At the HSE level, the silicon-tungsten pair ($\mathrm{Si_{Hf}}$–$\mathrm{W_{Hf}}$) in HfZrO$_{4}$ (Pc) (polar orthorhombic phase, Hf and Zr in alternate (001) planes, charge -1, spin 3/2, about C1 symmetry, nucleus: O with 1 Zr at 2.09 Å, 1 W at 2.13 Å and 1 Hf at 2.14 Å, 2.13 Å from the atom with the most spin) (remark: the sign means little, as η is near 1) shows a quadrupole coupling eQVzz/h of ¹⁷O of -2.06 MHz and a field-gradient asymmetry η of 0.93.